Calculated properties

## Sr5V3O13 (P63/m)
r²SCAN results
remark: without LO-TO splitting
highest phonon wavenumber at q = 0 (without LO–TO splitting): 903 cm-1

## orthorhombic Ca4MnO8Ti (Cmmm, #65)
r2SCAN+U results
volume per atom: 11.9 Å^3/atom

## orthorhombic N3OTi8(010) surface (Cmmm, #65)
r²SCAN results
surface energy γ: 2.38 J m-2

## double perovskite barium yttrium tantalate(210) surface (Fm-3m, #225)
r²SCAN results
surface energy γ: 1.30 J m-2

## laitakarite (Bi4SSe2)
r2SCAN+D4, with independent particles results
248 nm k value of the film: 2.65
Re(ñ) of the film at 248 nm: 0.96

## orthorhombic O4SnZr (Cmmm, #65)
Boltzmann equation in r2SCAN results
off-diagonal fraction κ_OD/κ_L at room temperature (BTE, r2SCAN): 1.00 %
ratio of maximum to minimum directional lattice thermal conductivity at room temperature from the Boltzmann transport equation with the r2SCAN functional: 1.62
lowest principal lattice thermal conductivity at room temperature from the phonon Boltzmann equation with r2SCAN force constants: 24.21 W/mK
r2SCAN Boltzmann-equation mean phonon linewidth relative to frequency at room temperature: 1.30 %
mean κ_lat at room temperature obtained by solving the phonon Boltzmann equation with r2SCAN force constants: 29.75 W/mK

## LaTiSbO6 (P312)
r²SCAN results
BTE-calculated LTC along the a axis at room temperature using r2SCAN: 5.30 W/mK
κ_lat,b (300 K, BTE, r2SCAN): 5.30 W/mK
κ_L,c(300 K) from DFT (r2SCAN) + phonon BTE: 4.28 W/mK
phonon MFP at 50% of cumulative κ_L at room temperature from the Boltzmann transport equation with r2SCAN: 15.8 nm
average LTC at room temperature excluding isotope scattering, from r2SCAN Boltzmann transport calculations: 4.97 W/mK
four-phonon scattering fraction for heat-carrying modes at room temperature from the Boltzmann transport equation with r2SCAN: 4.4 %

## lithium niobite (LiNbO2)
r2SCAN+rVV10 results
net magnetic moment μ: 0.00 Bohr magnetons per atom

## tetragonal CdSr4Tl3(116) surface (I4/mmm, #139)
GGA-PBEsol results
surface energy γ: 0.65 J m-2

## cubic MoN4Ti3 (Pm-3m, #221)
G0W0@r2SCAN results
inelastic lifetime τ of 2 eV electrons in the G0W0 approximation: 3.4 fs
electron IMFP at 2 eV (G0W0): 0.7 nm
electron IMFP at 5 eV (G0W0): 0.4 nm
quasihole lifetime at 2 eV from one-shot GW: 3.6 fs
inelastic mean free path (IMFP) of 2 eV holes from G₀W₀: 2.94 nm

## HfNb3C4 (C2/m)
r²SCAN results
bulk elastic modulus: 295 GPa

## rhombohedral As2BaMg2O8 (R-3, #148)
r²SCAN results
net magnetic moment μ: 0.00 Bohr magnetons per atom